Simulation summary

According to HSE06-D3(BJ)//r2SCAN+rVV10 with a CCSD(T) cluster correction, the etch step (*O)Si(OH)3 + H2O(g) + H2O(g) → *OH + H2O(g) + Si(OH)4(g) (H2O breaking the last Si-O back bond, with a second H2O as the proton's relay; once the site has reacted with 2 H2O) on α-quartz SiO2(10-10) with a vicinal silanol density of 7.6 nm⁻² (lateral cell size: 1.31 nm²) (remark: r2SCAN+rVV10 missed its lab check on barriers; a higher saddle may lie on the way; other bonds change too) has an activation barrier (from the adsorbed state) of 1.76 eV, a transition-state energy (relative to the separated reactants) of 0.51 eV and a reverse barrier (from the adsorbed products) of 1.20 eV.